DFT results

When the 151Eu Mössbauer spectrum of CsEuZnSe3 in Cmcm is calculated with r2SCAN+rVV10, the europium isomer shift referenced to EuF₃ is -3.4 mm/s.
When orthorhombic AlS in No. 58 is calculated with r2SCAN shifted to the HSE06 gap, the real part of the refractive index for E ∥ a at 589 nm is 2.42, the refractive index along the b axis at 589 nm is 2.44 and the refractive index at 589 nm for light polarized along c is 2.45.
We ran DFT-r2SCAN on tetragonal Ga₃AgLa in No. 119 and found that its interband imaginary permittivity ε″ at 0.5 eV is 21, its interband imaginary permittivity ε″ at 0.75 eV is 32, its interband imaginary permittivity ε″ at 1 eV is 37, its interband imaginary permittivity ε″ at 1.25 eV is 32, its interband imaginary permittivity ε″ at 1.5 eV is 24 and its interband imaginary permittivity ε″ at 2 eV is 25.
When hexagonal AlMgLa₃Te₇ in No. 173 is calculated with DFT-HSE06, the calculated minimum direct band gap is 2.20 eV, the calculated energy gap including spin-orbit interaction is 1.72 eV and the calculated smallest direct gap including spin–orbit coupling (SOC) is 1.90 eV.
When ScMg2Ir in Cmcm is calculated with DFT-r2SCAN (remark: metallic, and in good metals electrons carry most of the heat), the bulk/shear modulus ratio is 2.95, the longitudinal wave velocity is 4.53 km/s, the transverse sound velocity is 2.19 km/s, the Debye velocity is 2.46 km/s, the TD is 272 K and the minimum lattice thermal conductivity κ_min is 0.68 W/m·K.
When triclinic C₁₂H₂₂Cl₂MgN₁₀O₆ in No. 2 is calculated with r2SCAN+rVV10, the Cl quadrupolar coupling constant CQ (absolute value) is 4.90 MHz and the maximum chlorine nuclear quadrupole resonance (NQR) frequency is 2.54 MHz.
We ran r2SCAN+rVV10 on tetragonal Al₂SrTe₄ in No. 97 and found that its calculated minimum direct band gap is 1.95 eV and its calculated energy gap including spin-orbit interaction is 1.65 eV.
We ran DFT-r2SCAN on ScZrNiSi2 in C2/m and found that its absorption cross section per unit volume of a small sphere in water from 400 to 700 nm is 14 μm²/μm³ and its absorption cross section per unit volume of a small sphere in water from 700 to 1350 nm is 5.7 μm²/μm³.